DFT results

At the LDA level, a neutral Sc vacancy in ScInO3 (R-3) (40-atom cell, from the pure elements) (remark: doubtful: it includes the strain energy of another functional's geometry) shows a formation energy E_f of 14.53 eV.

According to AM05, a neutral Nb interstitial in NaLiNb2O6 (R3) (40-atom cell, from the pure elements) (remark: doubtful: it includes the strain energy of another functional's geometry) has a formation energy E_f of 2.41 eV.

According to GGA-PBEsol, a neutral silicon vacancy defect (next to 3 Ge and 1 Si) in rhombohedral GeSi3 (R3m) (in the silicon-rich limit, using a cell of 28 atoms) (remark: doubtful: it includes the strain energy of another functional's geometry) has a formation energy E_f of 3.12 eV.

At the r²SCAN level, a neutral Ti vacancy (site 3 of 3) in Nb3Ti5Si8 (Cmmm) (32-atom cell, from the pure elements) shows a formation energy E_f of 2.11 eV.

According to rev-vdW-DF2, a neutral sulfur vacancy defect (site 1 of 2) in trigonal WSeS (tungsten sulfoselenide) (P-3m1) (36-atom cell, μi = μi(pure element)) (remark: doubtful: it includes the strain energy of another functional's geometry) has a formation energy E_f of 3.64 eV.

According to GGA-PBE, a neutral O vacancy (site 3 of 4) in CdZn3O4 (P3m1) (32-atom cell, from the pure elements) (remark: doubtful: it includes the strain energy of another functional's geometry) has a formation energy E_f of 1.43 eV.

At the rVV10 level, a neutral Sb interstitial in Bi2Sb2STe5 (Cm) (30-atom cell, from the pure elements) shows a formation energy E_f of 2.34 eV.

According to PBE+D3(BJ), neutral interstitial sulfur in trigonal NbSnS4 (P3m1) (24-atom cell, μi = μi(pure element)) has a formation energy E_f of 0.86 eV.